{"formula": "Ta4TiW5(110) slab", "sg": "P4/mmm, No. 123", "case": "4.5 Å thick layer", "xc": "PBEsol", "remark": "doubtful", "density of states within about 0.2 eV of the Fermi level [states/eV per atom]": 1.494}
{"formula": "NbTa6", "sg": "R-3, No. 148", "case": "neutral vacant niobium site, 35-atom simulation cell", "xc": "MS1", "density of states within about 0.4 eV of the Fermi level [states/eV per atom]": 1.291}
{"formula": "chalcopyrite silver indium selenide", "xc": "r2SCAN", "density [g/cm³]": 5.630, "mean distance to the nearest neighbour [Å]": 2.621, "lattice constant a [Å]": 6.148, "lattice constant c [Å]": 11.88, "mean distance from Se to its 4 nearest neighbours [Å]": 2.633, "measured": "density = 5.81 g/cm³ (chalcopyrite, X-ray), a = 6.095, c = 11.69 Å (chalcopyrite, 298 K)"}
{"formula": "Ag6Al(0001) slab", "sg": "R-3, No. 148", "case": "4.7 Å thick layer", "xc": "MVS", "remark": "doubtful", "density of states within about 0.2 eV of the Fermi level [states/eV per atom]": 0.293}
{"formula": "In3AlGa3P2As5", "sg": "Cm", "xc": "r2SCAN", "longitudinal speed of sound in a polycrystal [km/s]": 4.956, "transverse speed of sound in a polycrystal [km/s]": 2.830, "elastic Debye temperature [K]": 323.0}
{"formula": "FeIr3Zn2", "sg": "Cmmm", "case": "(010) surface, 12.7 Å film", "xc": "r2SCAN", "density of states within about 0.2 eV of the Fermi level [states/eV per atom]": 0.606, "spin polarisation near the Fermi level [%]": -7.77, "largest spin moment on one atom [μB]": 3.393}
{"formula": "AlAs2In5Sb4", "sg": "Pm, No. 6", "case": "substitutional hafnium impurity at the indium site (site 1 of 5), site fraction 1/10", "xc": "r2SCAN", "remark": "doubtful: the moment doesn't fit the electron count, so bands are partly filled on this k-mesh", "net spin moment of the cell [μB]": 0.778, "largest spin moment on one atom [μB]": 0.294}
{"formula": "La2Ni2Sn", "sg": "P4/mbm, No. 127", "case": "neutral vacant nickel site, 30-atom simulation cell", "xc": "LDA", "density of states within about 0.4 eV of the Fermi level [states/eV per atom]": 0.755}
{"formula": "HfTi2Si2", "sg": "P4/mbm", "case": "(101) surface, 6.0 Å film", "xc": "HSE06", "calculated band gap [eV]": 0.00}
{"formula": "KNaO5SmTa(100) slab", "sg": "P4/nmm, No. 129", "case": "8.5 Å thick layer", "xc": "PBEsol", "surface energy [J/m²]": 0.76}
{"formula": "Ga3Lu5O", "sg": "Fmmm, No. 69", "case": "neutral vacant gallium site (14-fold site), relative to the pure elements, supercell of 36 atoms", "xc": "PBEsol", "formation energy [eV]": 3.20}
{"formula": "KLaO2", "sg": "P63/mmc, No. 194", "case": "neutral vacant potassium site, 32-atom simulation cell", "xc": "DSH", "remark": "doubtful: the k-mesh, or the interpolation on it, may be too coarse", "calculated widest gap near the Fermi level [eV]": 5.383}